Calculated properties

amorphous InGaZnO4 with 6.9 OH per nm², O atom (in C2H6GaO; bonded to H and Ga, and to Ga of the surface; donating an H bond to O) of the adsorbed product of the step O-GaEt2* + H2O → O-GaEt(OH)* + C2H6 (earlier: GaEt3 binds at O-H and loses Et as C2H6), coverage 0.86 per nm² | HSE06 ΔSCF on r²SCAN+rVV10 geometries (remark: its lab check passed, but had no case like this; one small patch, and a learned potential made the glass; the surface is metastable, as it has a lower form; the product may have lower forms) | binding energy Eb of the oxygen 1s level with respect to the vacuum level of the surface without adsorbates (calibrated to one measured line) 536.30 eV | ΔBE(O 1s) vs. the substrate peak 1.77 eV
amorphous HfO₂ sandwiched between TaN(001) electrodes with 4.8 additional O atoms/nm², O atom (bonded to 2 Hf at 2.01 to 2.18 Å and 1 Ta at 2.03 Å; 2.2 Å from the defect's centre; 2.1 Å into the amorphous HfO2 from the electrode's outer plane) at interstitial H (1.8 Å into the amorphous HfO2 from the electrode's outer plane) in a stack | PBEsol ΔSCF on r²SCAN geometries (remark: atoms' shifts narrowly missed their lab check; one small model of the interface; the stack has a lower, rebuilt form; the oxide's binding energies are probably too high) | O 1s core-electron binding energy (CEBE) from the Fermi level, with one-line calibration to experiment 530.49 eV
hydroxylated wurtzite-phase ZnO(101̄0) carrying 3.0 terminal and 3.0 bridging OH with 3.0 co-adsorbed H₂O per nm², surface O atom (bonded to Zn, and to Ti of the adsorbate; 0.1 Å above the adsorbate-free surface's top heavy atom) beside the adsorbed product of the step O-H* + Ti(OiPr)4 → O-Ti(OiPr)3* + iPrOH, surface coverage 0.75 nm⁻² | r²SCAN ΔSCF on r²SCAN+rVV10 geometries (remark: its lab check passed, but had no case like this; the product may have lower forms) | binding energy Eb of the oxygen 1s level with respect to the vacuum level of the surface without adsorbates (calibrated to one measured line) 534.57 eV | ΔBE(O 1s) vs. the substrate peak -0.39 eV | O 1s core-level shift excluding final-state screening, relative to the same line of the substrate -0.66 eV | relaxation contribution to the O 1s chemical shift with respect to the substrate peak 0.27 eV
bare monoclinic ZrO2(-111), surface O atom (bonded to 2 Zr, and to Br of the adsorbate; 0.1 Å above the adsorbate-free surface's top heavy atom) beside reacted Br2 (split into Br (on Zr) and Br (on O and Zr)), coverage 0.75 per nm² | HSE06 ΔSCF on r²SCAN+rVV10 geometries (remark: its lab check passed, but had no case like this; other products may be lower) | binding energy Eb of the oxygen 1s level with respect to the vacuum level of the surface without adsorbates (calibrated to one measured line) 536.37 eV | ΔBE(O 1s) vs. the substrate peak 1.19 eV
hydroxylated (001) face of monoclinic-phase HfO₂ bearing 7.6 bridging OH groups per square nanometer, O atom (bonded to H and C; donating an H bond to O) of intact adsorbed acetic acid, surface coverage 0.95 nm⁻² | PBEsol ΔSCF on r²SCAN+rVV10 geometries (remark: its lab check passed, but had no case like this; at best metastable, as a reacted form is lower) | binding energy Eb of the oxygen 1s level with respect to the vacuum level of the surface without adsorbates (calibrated to one measured line) 538.88 eV | ΔBE(O 1s) vs. the substrate peak 3.48 eV
hydroxylated α-Al₂O₃(0001) surface with 15.3 bridging OH groups per nm², surface O atom (bonded to 2 Al, and to Al of the adsorbate; accepting an H bond from O; level with the adsorbate-free surface's top heavy atom) beside the adsorbed product of the step O-AlMe2* + H2O2 → O-AlMe(OMe)* + H2O (earlier: AlMe3 monomer binds at O-H and loses Me as CH4), surface coverage 0.73 nm⁻² | HSE06 ΔSCF on r²SCAN+rVV10 geometries (remark: its lab check passed, but had no case like this; the product may have lower forms) | binding energy Eb of the oxygen 1s level with respect to the vacuum level of the surface without adsorbates (calibrated to one measured line) 534.04 eV | ΔBE(O 1s) vs. the substrate peak -0.11 eV
Si(100)-(2×1), with one Cl on each dimer atom, O atom (in C4H11O3P; bonded to H and P; donating an H bond to Cl; one of 2 alike) of reacted BuPO3H2 (bonded to the surface, from which Cl came loose), coverage 0.42 per nm² | HSE06 ΔSCF on r²SCAN+rVV10 geometries (remark: its lab check passed, but had no case like this; other products may be lower) | binding energy Eb of the oxygen 1s level with respect to the vacuum level of the surface without adsorbates (calibrated to one measured line) 539.02 eV
α-cristobalite SiO₂(101) slab with single (Q3) silanols at a coverage of 4.9 nm⁻², O atom (in C5H5FeO3; bonded to 2 O) of the adsorbed product of the step O-Fe(C5H5)* + O3 → O-Fe(C5H5O3)* (earlier: FeCp2 binds at O-H and loses Cp as CpH), surface coverage 0.61 nm⁻² | PBEsol ΔSCF on r²SCAN+rVV10 geometries (remark: its lab check passed, but had no case like this; the product may have lower forms; less sure, as electrons probably drifted into a level that the hole pulls down) | binding energy Eb of the oxygen 1s level with respect to the vacuum level of the surface without adsorbates (calibrated to one measured line) 540.39 eV | ΔBE(O 1s) vs. the substrate peak 2.44 eV
hydroxyl-covered anatase TiO₂(001) with a terminal OH density of 4.7 × 10¹⁴ cm⁻², surface O atom (bonded to H and 2 Ti, and to Ti of the adsorbate; 1.2 Å below the adsorbate-free surface's top heavy atom) beside the adsorbed product of the step O-Ti(OEt)3* + H2O → O-Ti(OH)(OEt)2* + EtOH (earlier: Ti(OEt)4 monomer binds at O-H and loses OEt as EtOH), surface coverage 0.78 nm⁻² | r²SCAN ΔSCF on r²SCAN+rVV10 geometries (remark: its lab check passed, but had no case like this; the real surface's full reconstruction is left out; the product may have lower forms) | binding energy Eb of the oxygen 1s level with respect to the vacuum level of the surface without adsorbates (calibrated to one measured line) 536.98 eV | ΔBE(O 1s) vs. the substrate peak 1.33 eV | O 1s core-level shift excluding final-state screening, relative to the same line of the substrate 0.19 eV | relaxation contribution to the O 1s chemical shift with respect to the substrate peak 1.14 eV
(0001) face of ruthenium with 25% of its hcp hollows filled by oxygen in a 2×2 superstructure, O atom (bonded to P, and to Ru of the surface) of intact adsorbed BuPO3H2, surface coverage 0.57 nm⁻² | PBEsol ΔSCF on r²SCAN+rVV10 geometries (remark: its lab check passed, but had no case like this) | O 1s BE (vs. EF, one-point calibration to experiment) 531.17 eV
amorphous SiO₂ sandwiched between TaN(001) electrodes with 4.0 additional O atoms/nm², O atom (bonded to 1 Si at 1.60 Å and 1 Ta at 1.88 Å with an angle of 176°; 3.1 Å from the defect's centre; 1.8 Å into the amorphous SiO2 from the electrode's outer plane) at O on N's site (in the electrode's outer plane) in a stack | LAK ΔSCF on r²SCAN geometries (remark: atoms' shifts narrowly missed their lab check; one small model of the interface; the oxide's binding energies are probably too high) | O 1s core-electron binding energy (CEBE) from the Fermi level, with one-line calibration to experiment 531.06 eV
(010)-oriented β-Ga₂O₃ with a hydroxylated surface (terminal OH: 5.8 × 10¹⁴ cm⁻², bridging OH: 5.8 × 10¹⁴ cm⁻²), O atom (in C4H10GaO3; bonded to H and O; donating an H bond to O) of the adsorbed product of the step O-GaEt2* + O3 → O-GaEt(CH2CH2-OOOH)* (earlier: GaEt3 binds at O-H and loses Et as C2H6), surface coverage 0.73 nm⁻² | HSE06 ΔSCF on r²SCAN+rVV10 geometries (remark: its lab check passed, but had no case like this; the product may have lower forms; less sure, as electrons probably drifted into a level that the hole pulls down) | binding energy Eb of the oxygen 1s level with respect to the vacuum level of the surface without adsorbates (calibrated to one measured line) 538.55 eV | ΔBE(O 1s) vs. the substrate peak 2.79 eV
hydrogen-free diamond(100) (2×1) symmetric-dimer surface, O atom (in C2H5O; bonded to C, and to C of the surface) of reacted EtOH (split into C2H5O (on C) and H (on C)), surface coverage 0.99 nm⁻² | PBEsol ΔSCF on r²SCAN+rVV10 geometries (remark: other products may be lower) | binding energy Eb of the oxygen 1s level with respect to the vacuum level of the surface without adsorbates (calibrated to one measured line) 537.99 eV
amorphous ZrO2 between TiN(001) electrodes with 5.2 more O per nm², O atom (bonded to 1 Ti at 1.97 Å and 2 Zr at 2.09 to 2.10 Å; 0.4 Å from the defect's centre; 2.0 Å into the amorphous ZrO2 from the electrode's outer plane) at an O vacancy (2.0 Å into the amorphous ZrO2 from the electrode's outer plane) in a stack | PBEsol ΔSCF on r²SCAN geometries (remark: atoms' shifts narrowly missed their lab check; one small model of the interface; includes a wider rearrangement of the stack; atoms move off their sites; the defect has rebonded away from its first site; the oxide's binding energies are probably too high) | O 1s core-electron binding energy (CEBE) from the Fermi level, with one-line calibration to experiment 530.48 eV
bare (111) surface of cubic bixbyite In₂O₃, surface O atom (bonded to 3 In, and to Ta of the adsorbate; 0.5 Å below the adsorbate-free surface's top heavy atom) beside reacted TaCl5 (split into Cl4Ta (on In and O) and Cl (on In)), surface coverage 0.56 nm⁻² | PBEsol ΔSCF on r²SCAN+rVV10 geometries (remark: its lab check passed, but had no case like this; other products may be lower) | binding energy Eb of the oxygen 1s level with respect to the vacuum level of the surface without adsorbates (calibrated to one measured line) 535.89 eV | ΔBE(O 1s) vs. the substrate peak 0.78 eV
hydroxyl-terminated hexagonal La₂O₃(0001) with a surface OH density of 10.0 nm⁻², surface O atom (bonded to 3 La, and to Si of the adsorbate; 0.2 Å below the adsorbate-free surface's top heavy atom) beside the adsorbed product of the step O-H* + Si2Cl6 → O-Si(SiCl3)Cl2* + HCl (SiCl3 = trichlorosilyl), surface coverage 0.83 nm⁻² | PBEsol ΔSCF on r²SCAN+rVV10 geometries (remark: its lab check passed, but had no case like this; one of several forms of this termination; the surface is metastable, as it has a lower form; the product may have lower forms; a little less sure, as it converged slowly) | binding energy Eb of the oxygen 1s level with respect to the vacuum level of the surface without adsorbates (calibrated to one measured line) 534.06 eV
amorphous Al₂O₃ sandwiched between TiN(001) electrodes, O atom (bonded to 3 Al at 1.77 to 1.88 Å; 2.4 Å from the defect's centre; 3.7 Å into the amorphous Al2O3 from the electrode's outer plane) at an O vacancy (2.2 Å into the amorphous Al2O3 from the electrode's outer plane) in a stack | r²SCAN ΔSCF (remark: atoms' shifts narrowly missed their lab check; one small model of the interface; the stack has a lower, rebuilt form; the oxide's binding energies are probably too high) | O 1s core-electron binding energy (CEBE) from the Fermi level, with one-line calibration to experiment 532.70 eV
pristine Co(0001), O atom (in CO; bonded to C; one of 2 alike) of the adsorbed product of the step W(CO)5* → W(CO)4* + CO* (earlier: W(CO)6 dissociates at its bond to CO), surface coverage 1.19 nm⁻² | PBEsol ΔSCF on r²SCAN+rVV10 geometries (remark: its lab check passed, but had no case like this; the product may have lower forms) | O 1s BE (vs. EF, one-point calibration to experiment) 530.82 eV
bare (111) surface of cubic bixbyite Y₂O₃, O atom (in C2H5O; bonded to C, and to 2 Y of the surface) of reacted EtOH (split into C2H5O (on Y) and H (on O)), surface coverage 0.52 nm⁻² | PBEsol ΔSCF on r²SCAN+rVV10 geometries (remark: its lab check passed, but had no case like this; other products may be lower) | binding energy Eb of the oxygen 1s level with respect to the vacuum level of the surface without adsorbates (calibrated to one measured line) 535.59 eV | ΔBE(O 1s) vs. the substrate peak 1.55 eV
amorphous SiO₂ sandwiched between TiN(001) electrodes with 1.7 additional O atoms/nm², added O atom (bonded to 6 Ti at 2.15 to 2.27 Å; 4.2 Å into the electrode from the electrode's outer plane) at O on N's site (4.2 Å into the electrode from the electrode's outer plane) in a stack | r²SCAN ΔSCF (remark: atoms' shifts narrowly missed their lab check; one small model of the interface) | O 1s core-electron binding energy (CEBE) from the Fermi level, with one-line calibration to experiment 531.55 eV
amorphous Al₂O₃ capacitor with W(110) electrodes and 6.2 excess O atoms per nm², O atom (bonded to 3 Al at 1.82 to 1.88 Å; 2.8 Å from the defect's centre; 3.3 Å into the amorphous Al2O3 from the electrode's outer plane) at interstitial O (1.3 Å outside the electrode's outer plane) in a stack | LAK ΔSCF on r²SCAN geometries (remark: atoms' shifts narrowly missed their lab check; one small model of the interface; the stack has a lower, rebuilt form; the oxide's binding energies are probably too high) | O 1s core-electron binding energy (CEBE) from the Fermi level, with one-line calibration to experiment 531.69 eV